| Formula | Case | Theory | Remark | Solute binding energy at the most stable site relative to a substitutional site in bulk MoSi2, negative if bound [eV] |
|---|---|---|---|---|
| Mo-site Cu at the symmetric tilt grain boundary with (112) boundary plane and [1-10] tilt axis in C11b MoSi2 | one segregated atom for every 0.82 nm² of boundary | RPBE | not checked against measurements | -0.49 |